{"formula": "W2Si", "sg": "I4/mcm", "xc": "r²SCAN", "atomic volume [Å3/atom]": 14.4}
{"formula": "K2AgVSe4", "sg": "Fddd", "xc": "the Bethe-Salpeter equation (on r²SCAN's bands)", "total oscillator strength of the lowest bright exciton [per nm³]": 0.13, "exciton singlet–triplet splitting [meV]": 120.0, "oscillator strength of the first bright exciton along its strongest polarization direction [per nm³]": 0.4, "BSE binding energy of the lowest singlet exciton [eV]": 0.619, "splitting between the lowest singlet and the lowest bright exciton [meV]": 210}
{"formula": "BeB2", "sg": "Cmcm", "xc": "r²SCAN", "mass per unit volume [g/cm^3]": 2.21, "atomisation energy per atom [eV per atom]": 5.50, "density of states at the Fermi energy [per eV per atom]": 0.077, "experiment": "BeB2 (phase not stated): density 2.42 g/cm³ (pycnometry)"}
{"formula": "LuAgCd2Se4", "sg": "P3m1", "case": "temperature: 300, bands: hse06, carriers: electrons, doping: 19", "xc": "perturbation theory (r²SCAN)", "ε∞ (AMSET input)": 6.7}
{"formula": "Sr3Au2O6", "sg": "Pmmm", "xc": "the Bethe-Salpeter equation (on r²SCAN's bands)", "splitting between the lowest singlet and the lowest bright exciton [meV]": 955, "total oscillator strength of the lowest bright exciton [per nm³]": 0.17, "oscillator strength of the first bright exciton along its strongest polarization direction [per nm³]": 0.5, "exciton singlet–triplet splitting [meV]": 325.5}
{"formula": "Tl2HfS3", "sg": "P21/m", "xc": "r²SCAN", "mass per unit volume [g/cm^3]": 7.29, "signed distance to the hull of all other phases (positive above) [meV per atom]": -12, "atomisation energy per atom [eV per atom]": 4.41}
{"formula": "NO2Cl (nitryl chloride)", "sg": "P21", "xc": "r²SCAN+rVV10", "calculated minimum vertical gap between the valence and conduction bands [eV]": 3.56}
{"formula": "PdCuZn2", "sg": "Fm-3m", "case": "wavelength: 633, thickness: 10", "xc": "GGA-PBE", "metric chroma (C*)": 34, "flat-surface absorptance averaged over the solar spectrum [%]": 20, "luminous transmittance T_lum at a film thickness of 10 nm [%]": 63, "spectral bandwidth of optical hyperbolicity [eV]": 0.00}
{"formula": "CsAg4Sb2", "sg": "Cmmm", "xc": "r²SCAN", "atomic volume [Å3/atom]": 28.6}
{"formula": "Li2ZnMo2N4", "sg": "P3m1", "xc": "HSE", "calculated energy band gap [eV]": 0.21}
{"formula": "LaAlSi", "sg": "I41md", "xc": "GGA-PBEsol", "mass per unit volume [g/cm^3]": 4.83, "density of states at the Fermi energy [per eV per atom]": 0.10}
{"formula": "LuZn2Al2", "sg": "I4/mmm", "xc": "r²SCAN", "frequency of the lowest-lying optical mode [cm^-1]": 89, "highest Γ-point phonon frequency without LO–TO splitting [cm^-1]": 324, "partial-Hessian vibrational wavenumber of Lu (other atoms frozen) [cm^-1]": 78}
{"formula": "W4TcSiB2", "sg": "I4/mcm", "xc": "r²SCAN", "flat-surface absorptance averaged over the solar spectrum [%]": 29, "plasmonic quality factor −ε1/ε2 at 633 nm": 1.11, "reflectance R at λ = 633 nm [%]": 75, "visible light transmission (VLT) at 10 nm film thickness [%]": 29, "reflectance contrast between polarisations at 633 nm [points]": 15, "intermediate principal plasma energy normalized to the largest": 1}
{"formula": "MgTi3N4", "sg": "Cmmm", "xc": "r²SCAN", "flat-surface absorptance averaged over the solar spectrum [%]": 49, "visible light transmission (VLT) at 200 nm film thickness [%]": 1, "intermediate principal plasma energy normalized to the largest": 1}
{"formula": "KTbTl4Pb2", "sg": "I4/mmm", "xc": "r²SCAN", "E_f [eV per atom]": -0.20}
{"formula": "Ba4N2Te", "sg": "P2/m", "xc": "r²SCAN+rVV10", "E_f [eV per atom]": -1.02}
{"formula": "ordered K0.25Na0.75S", "sg": "P-6m2", "xc": "r²SCAN", "magnetization M [μ_B/atom]": 0.00}
{"formula": "Ba2ZnF6", "sg": "I4/mmm", "xc": "HSE", "calculated minimum vertical gap between the valence and conduction bands [eV]": 8.16}
{"formula": "CsCuHgTe2", "sg": "I-4m2", "xc": "r²SCAN", "atomic volume [Å3/atom]": 32.5}
{"formula": "Tl2NiSiSe4", "sg": "I4/mcm", "xc": "HSE", "calculated energy band gap [eV]": 0.76}
{"formula": "Hg2SeCl2", "sg": "I-4m2", "xc": "r²SCAN+rVV10", "E_f [eV per atom]": -0.55}
{"formula": "ordered Sr0.5Ca0.5Hg2", "sg": "P6/mmm", "xc": "linear response in PBEsol", "electron-phonon coupling strength": 0.51}
{"formula": "NaBa3Cl7", "sg": "P63", "xc": "r²SCAN+rVV10", "atomic volume [Å3/atom]": 29.7}
{"formula": "NaHfZrN3", "sg": "C2/m", "xc": "r²SCAN", "mass per unit volume [g/cm^3]": 7.59, "atomisation energy per atom [eV per atom]": 6.17}
{"formula": "NaBaP", "sg": "P-62m", "xc": "G0W0@r²SCAN", "min. Eg^dir (G0W0, r2SCAN start) [eV]": 1.82, "minimum direct gap minus fundamental gap from G0W0 on top of r2SCAN [eV]": 0.00}
{"formula": "RaHgTeS", "sg": "Cmc21", "xc": "r²SCAN with independent particles and vdW-DF-cx's gap, at long wavelengths", "Δn(ω→0) in the IPA": 0.315, "independent-particle refractive index in the long-wavelength limit": 3.02}
{"formula": "zincospiroffite (Zn2Te3O8)", "xc": "HSE", "high-frequency dielectric constant": 3.71, "frequency of the lowest Γ-point optical mode [cm^-1]": 44, "highest zone-centre phonon wavenumber with the longitudinal-optical (LO) correction [cm^-1]": 793}
{"formula": "DyMg4CuAg4", "sg": "P4mm", "xc": "PBEsol, Reuss's bound at 300 K", "PBEsol Reuss bulk modulus KR at room temperature [GPa]": 65.5}
{"formula": "Pd2HgPb", "sg": "Fm-3m", "xc": "r²SCAN", "flat-surface absorptance averaged over the solar spectrum [%]": 36, "plasmonic quality factor −ε1/ε2 at 633 nm": 0.48, "reflectance R at λ = 633 nm [%]": 63, "visible light transmission (VLT) at 10 nm film thickness [%]": 29}
{"formula": "ThPSe", "sg": "I4/mmm", "xc": "r²SCAN+rVV10", "E_f [eV per atom]": -1.67}
{"formula": "HgCrF8", "sg": "P-1", "xc": "HSE", "calculated minimum vertical gap between the valence and conduction bands [eV]": 0.75}
{"formula": "Si8B2As4O25", "sg": "R3", "case": "gap: G0W0", "xc": "the Bethe-Salpeter equation (on r²SCAN's bands, from G0W0's gap)", "calculated first bright exciton energy (based on the G0W0 gap) [eV]": 5.33}